Compound; Symmetry; Functional; Remark; Result
CaHfSi2O7; C2; DFT (r2SCAN); -; bulk modulus 152 GPa
rhombohedral RbLaS2(10-14)/half-Heusler ZrCoBi(100) heterostructure, fit 2; -; r²SCAN+rVV10 with HSE06 band edges; -; "valence offset (film less substrate) -2.30 eV; conduction offset (film less substrate) -0.167 eV"
InSe(0001) [P6_3/mmc] deposited on cubic InP(111)B; -; r²SCAN+rVV10; -; "work of separation 0.257 J/m²; shortest distance across 3.56 Å; interface dipole -0.155 eV"
hexagonal Tc(0001) deposited on hexagonal Mo2GaC(0001); -; r²SCAN+rVV10; -; "work of separation 5.42 J/m²; shortest distance across 2.55 Å; contact potential 0.144 eV"
interface of ZnTe0.0625Se0.9375 with MgS, (110) orientation, at the in-plane lattice constant of Hg0.0625Mg0.9375S; -; HSE06 with spin–orbit coupling; -; "electron barrier from the first layer into the second 0.591 eV; hole barrier from the first layer into the second 1.74 eV; calculated first layer's gap 2.18 eV; calculated second layer's gap 4.51 eV"
orthorhombic CaSO4(001)/cubic GaP(110) heterostructure; -; r²SCAN+rVV10 with HSE06 band edges; -; "valence offset (film less substrate) -2.94 eV; conduction offset (film less substrate) 3.06 eV"
P4/mmm TaRu(101) on P4/nmm Bi2OS2(001); -; r²SCAN+rVV10 with HSE06 band edges; this method failed a lab check: a barrier's change between two metals on one substrate; hole barrier 1.40 eV
interface of Ge with Ge0.03125Si0.96875, (001) orientation, at the in-plane lattice constant of Si0.25Ge0.75; -; HSE06 with spin–orbit coupling; -; "electron barrier from the first layer into the second -0.707 eV; hole barrier from the first layer into the second 0.632 eV; calculated first layer's gap 0.704 eV; calculated second layer's gap 0.629 eV"
trigonal Ta2C(0001) deposited on tetragonal NaMgAs(101), fit 4; -; r²SCAN+rVV10; -; "shortest distance across 2.64 Å; interface dipole 2.70 eV"
cubic Ge(111)/orthorhombic YF3(101) heterostructure; -; r²SCAN+rVV10 with HSE06 band edges; -; "valence offset (film less substrate) 6.79 eV; conduction offset (film less substrate) -2.85 eV"
Fm-3m ScB12(110) on F-43m LuNiSb(110); -; r²SCAN+rVV10; -; "shortest distance across 2.02 Å; interface dipole 1.34 eV"
CsCl-type YAg(100) deposited on tetragonal CoPt(100), fit 4; -; r²SCAN+rVV10; -; "work of separation 4.94 J/m²; shortest distance across 2.72 Å; contact potential -1.43 eV"
Be on InGaP2(001); -; DFT (r2SCAN); -; interface energy 1.41 J/m²
rhombohedral Ti5Al2C3(0001)/orthorhombic GeAsSe(001) stack; -; r²SCAN+rVV10 with HSE06 band edges; this method failed a lab check: a barrier's change between two metals on one substrate; "electron barrier 1.20 eV; hole barrier 1.07 eV"
1L-WSSe/1L-SnS2; -; r²SCAN+rVV10 with HSE06 band edges; -; electron barrier from the lower sheet into the upper 1.55 eV
C2/m CoGe(001) on C2/m Ni3Sn4(20-1); -; r²SCAN+rVV10; -; "work of separation 2.75 J/m²; shortest distance across 2.33 Å; contact potential -0.209 eV"
cubic ScPd3(100) deposited on defect chalcopyrite ZnIn2Se4(100); -; r²SCAN+rVV10; this method failed a lab check: work of separation; work of separation 1.75 J/m²
Pm-3m ErMg(110) on Fm-3m CeO2(110); -; r²SCAN+rVV10 with HSE06 band edges; "this method failed a lab check: a barrier's change between two metals on one substrate; 4f levels left out"; "electron barrier 0.727 eV; hole barrier 2.75 eV"
Y4AlN3; P63/mmc; DFT (r2SCAN); -; volume 17.5 Å³/atom
tetragonal ZrAl3(101)/hexagonal AcBr3(10-11) stack; -; r²SCAN+rVV10 with HSE06 band edges; this method failed a lab check: a barrier's change between two metals on one substrate; "electron barrier 1.44 eV; hole barrier 3.49 eV"
(210)-oriented barite-type BaSeO4 surface; -; DFT (r2SCAN); -; ionization energy 7.56 eV
bct In(101) deposited on orthorhombic Cu3Sn(021), fit 3; -; r²SCAN+rVV10; -; "work of separation 1.41 J/m²; shortest distance across 2.64 Å; contact potential -0.525 eV"
interface of Cd0.875Zn0.125Te with MgTe0.5Se0.5, (001) orientation, at the in-plane lattice constant of Zn0.25Cd0.75Te; -; HSE06 with spin–orbit coupling; -; "electron barrier from the first layer into the second 0.654 eV; hole barrier from the first layer into the second 0.850 eV; calculated first layer's gap 1.30 eV; calculated second layer's gap 2.81 eV"
Pt(001) on TiO2(101) (rutile structure); -; r²SCAN+rVV10; -; spacing 1.64 Å
pyroxene-type BiGaO3(100)/orthorhombic ScAlN2(010) [wurtzite (10-10)] heterostructure; -; r²SCAN+rVV10 with HSE06 band edges; -; "valence offset (film less substrate) -0.423 eV; conduction offset (film less substrate) -1.69 eV"
I4/mmm In(001) on F-43m DyNiSb(110); -; r²SCAN+rVV10; -; "shortest distance across 2.64 Å; interface dipole 0.458 eV"
tetragonal Ni3P(100) deposited on tetragonal K2HgO2(001); -; r²SCAN+rVV10; this method failed a lab check: work of separation; work of separation 0.773 J/m²
amorphous HfO2/Co3Zr interface; -; DFT (r2SCAN); a learned potential made the glass; "work function of the parted electrode 3.58 eV; unrelaxed work of separation 2.84 J/m²"
fcc Cu(111) deposited on cubic MnO(100); -; r²SCAN+rVV10; this method failed a lab check: work of separation; work of separation 1.42 J/m²
rhombohedral Sb2Te3(0001)/tetragonal CuGaS2(110) heterostructure; -; r²SCAN+rVV10 with HSE06 band edges; -; "valence offset (film less substrate) 0.520 eV; conduction offset (film less substrate) -1.45 eV"
monoclinic Pd5B2(201) deposited on body-centered cubic Li(110); -; r²SCAN+rVV10; -; "work of separation 2.67 J/m²; shortest distance across 2.36 Å; contact potential 1.59 eV"
emplectite BiCuS2(001) deposited on tetragonal SnF4(001); -; r²SCAN+rVV10; -; "work of separation 0.237 J/m²; shortest distance across 2.97 Å; interface dipole -1.55 eV"